Calculated properties

Formula; Symmetry; Case; Functional; Remark; ΔE_rxn per atom removed (overall reaction) [eV]
amorphous GaF3 model; -; reaction Ga* + 3 F* + 3 Zn(C2H5)2(g) → Ga vacancy + Ga(C2H5)3(g) + 3 ZnF(C2H5)(g) at a top Ga atom (originally bonded to 5 F), in-plane supercell area: 1.39 nm2; r2SCAN+rVV10; "this method missed its lab check on which materials etch; one site of one small amorphous model"; 2.35
amorphous HfF4 model; -; reaction Hf* + 4 F* + 2 H(Me2amd)(g) → Hf vacancy + HfF2(Me2amd)2(g) + 2 HF(g) (Me2amd = N,N'-dimethylacetamidinate) at a top Hf atom (originally bonded to 6 F), in-plane supercell area: 1.39 nm2; RPBE//r2SCAN+rVV10; "r2SCAN+rVV10 missed its lab check on which materials etch; one site of one small amorphous model"; 1.93
ScF3(100) at its fivefold site; -; reaction Sc* + 3 F* + 2 N2H4(g) → Sc vacancy + ScF3(N2H4)2(g) at a top Sc atom (originally bonded to 5 F), 1.62 nm² cell; ωB97M-V//r2SCAN+rVV10; "not checked against measurements; includes a rearrangement of the surface; the vacancy's form may be peculiar to r2SCAN+rVV10"; 2.78
bulk CrF3; R-3c; etch reaction CrF3(s) + 2 HCl(g) → CrFCl2(g) + 2 HF(g); HSE06-D3(BJ)//r2SCAN+rVV10; only r2SCAN+rVV10 has a lab check's verdict; 3.02
α-AlF3(01-12) at its sixfold site; -; reaction Al* + 3 F* + 3 CH3SH(g) → Al vacancy + Al(SCH3)3(g) + 3 HF(g) at a top Al atom (originally bonded to 6 F), 1.92 nm² cell; rev-vdW-DF2//r2SCAN+rVV10; r2SCAN+rVV10 missed its lab check on which materials etch; 7.02
NiCl2(10-14) with a single NiCl2 unit added; -; reaction Ni* + 2 Cl* + 2 HNMe2(g) → Ni(NMe2)2(g) + 2 HCl(g) at the added Ni atom (originally bonded to 4 Cl), in-plane supercell area: 1.44 nm2; ωB97M-V//r2SCAN+rVV10; "r2SCAN+rVV10 missed its lab check on which materials etch; its electronic state is in doubt"; 3.62
β-ZrF4(100) surface; -; reaction Zr* + 4 F* + 2 CH3COOH(g) → Zr vacancy + ZrF2(CH3COO)2(g) + 2 HF(g) at a top Zr atom (originally bonded to 6 F), in-plane supercell area: 1.54 nm2; ωB97M-V//r2SCAN+rVV10; r2SCAN+rVV10 missed its lab check on which materials etch; 3.62
SnF4(001); -; reaction Sn* + 4 F* + 2 HCOOH(g) → Sn vacancy + SnF2(HCOO)2(g) + 2 HF(g) at a top Sn atom (originally bonded to 6 F), 1.65 nm² cell; HSE06-D3(BJ)//r2SCAN+rVV10; r2SCAN+rVV10 missed its lab check on which materials etch; 3.60
NiF2(110); -; reaction Ni* + 2 F* + 2 HCOOH(g) → Ni vacancy + Ni(HCOO)2(g) + 2 HF(g) at a top Ni atom (originally bonded to 5 F), in-plane supercell area: 1.20 nm2; rev-vdW-DF2//r2SCAN+rVV10; "r2SCAN+rVV10 missed its lab check on which materials etch; another spin state is close in energy"; 3.62
amorphous HfOF2 model; -; reaction Hf* + 4 F* + Zn(C2H5)2(g) → Hf vacancy + HfF3(C2H5)(g) + ZnF(C2H5)(g) at a top Hf atom (originally bonded to 6 F), in-plane supercell area: 1.39 nm2; r2SCAN+rVV10; "this method missed its lab check on which materials etch; one site of one small amorphous model"; 3.98
fluorinated rutile SnO2(110), with 9.3 F per nm²; -; reaction Sn* + 4 F* + 2 Htfac(g) → Sn vacancy + SnF2(tfac)2(g) + 2 HF(g) (tfac = trifluoroacetylacetonate) at a top Sn atom (originally bonded to 5 O and 1 F), 1.29 nm² cell; HSE06-D3(BJ)//r2SCAN+rVV10; "r2SCAN+rVV10 missed its lab check on which materials etch; sensitive to the slab's thickness"; 4.95
LaF3 bulk; P-3c1; etch reaction LaF3(s) + 2 H2O(g) → LaF(OH)2(g) + 2 HF(g); r2SCAN+rVV10; -; 6.02
CoCl2 bulk; R-3m; etch reaction CoCl2(s) + 2 Hdmae(g) → Co(dmae)2(g) + 2 HCl(g) (dmae = 2-dimethylaminoethoxide); r2SCAN+rVV10; -; 1.94
bulk MnCl2; R-3m; etch reaction MnCl2(s) + CH3OH(g) → MnCl(OCH3)(g) + HCl(g); r2SCAN+rVV10; -; 3.13
fluorinated anatase TiO2(101), with 10.3 F per nm²; -; reaction Ti* + 4 F* + 2 SiH4(g) → Ti vacancy + TiH2F2(g) + 2 SiH3F(g) at a top Ti atom (originally bonded to 4 O and 2 F), 1.16 nm² cell; HSE06-D3(BJ)//r2SCAN+rVV10; r2SCAN+rVV10 missed its lab check on which materials etch; 5.50
fluorinated monoclinic HfO2(-111) surface at a F coverage of 18.3 nm⁻²; -; "reaction Hf* + 4 F* + 3 Htfac(g) → Hf vacancy + HfF(tfac)3(g) + 3 HF(g) (tfac = trifluoroacetylacetonate) at a top Hf atom (originally bonded to 6 F; already out on the surface, 6.3 Å from its lattice site), reconstructed surface, 1.31 nm² cell"; RPBE//r2SCAN+rVV10; "r2SCAN+rVV10 missed its lab check on which materials etch; the surface has many rebuilt forms, and lower ones may exist; the surface is metastable, as it has a lower form"; 1.83
bulk ZnCl2; Pna21; etch reaction ZnCl2(s) + 2 H2O(g) → Zn(OH)2(g) + 2 HCl(g); r2SCAN+rVV10; -; 3.55
ZnF2(110) with a single ZnF2 unit added; -; reaction Zn* + 2 F* + 2 PMe3(g) → ZnF2(PMe3)2(g) at the added Zn atom (originally bonded to 5 F), in-plane supercell area: 1.65 nm2; RPBE//r2SCAN+rVV10; not checked against measurements; -0.47
La2O3 bulk; P-3m1; etch reaction 1/2 La2O3(s) + 3 HCl(g) + NH3(g) → LaCl3(NH3)(g) + 1.5 H2O(g); rev-vdW-DF2//r2SCAN+rVV10; "only r2SCAN+rVV10 has a lab check's verdict; the last uptake includes an O atom's return to its site"; -0.68
β-ZrF4(-111); -; reaction Zr* + 4 F* + 4 HCOOH(g) → Zr vacancy + Zr(HCOO)4(g) + 4 HF(g) at a top Zr atom (originally bonded to 6 F), 1.80 nm² cell; RPBE//r2SCAN+rVV10; r2SCAN+rVV10 missed its lab check on which materials etch; 2.37
FeCl2 bulk; C2/m; etch reaction FeCl2(s) + 2 pyridine(g) → FeCl2(py)2(g) (py = pyridine); rev-vdW-DF2//r2SCAN+rVV10; only r2SCAN+rVV10 has a lab check's verdict; -0.56
BaF2(111); -; reaction Ba* + 2 F* + 2 Ga(NMe2)3(g) → Ba vacancy + Ba(NMe2)2(g) + 2 GaF(NMe2)2(g) at a top Ba atom (originally bonded to 7 F), in-plane supercell area: 1.48 nm2; RPBE//r2SCAN+rVV10; r2SCAN+rVV10 missed its lab check on which materials etch; 5.90
CuCl2(001); -; reaction Cu* + 2 Cl* + Htfac(g) → Cu vacancy + CuCl(tfac)(g) + HCl(g) (tfac = trifluoroacetylacetonate) at a top Cu atom (originally bonded to 4 Cl), in-plane supercell area: 1.67 nm2; rev-vdW-DF2//r2SCAN+rVV10; "r2SCAN+rVV10 missed its lab check on which materials etch; a lower magnetic state may exist; its electronic state is in doubt"; 2.62
bulk CaF2; Fm-3m; etch reaction CaF2(s) + 2 pyridine(g) → CaF2(py)2(g) (py = pyridine); RPBE//r2SCAN+rVV10; only r2SCAN+rVV10 has a lab check's verdict; 1.73
LaCl3(10-10); -; reaction La* + 3 Cl* + CH3OH(g) → La vacancy + LaCl2(OCH3)(g) + HCl(g) at a top La atom (originally bonded to 8 Cl), in-plane supercell area: 1.96 nm2; r2SCAN+rVV10; this method missed its lab check on which materials etch; 5.36
InF3(01-12); -; reaction In* + 3 F* + PEt3(g) → In vacancy + InF3(PEt3)(g) at a top In atom (originally bonded to 6 F), in-plane supercell area: 1.17 nm2; ωB97M-V//r2SCAN+rVV10; not checked against measurements; 3.06
CuCl(110); -; reaction Cu* + Cl* + Hacac(g) → Cu vacancy + Cu(acac)(g) + HCl(g) at a top Cu atom (originally bonded to 3 Cl), in-plane supercell area: 1.60 nm2; HSE06-D3(BJ)//r2SCAN+rVV10; "r2SCAN+rVV10 missed its lab check on which materials etch; the whole slab distorted, so it may not be the real surface"; 3.25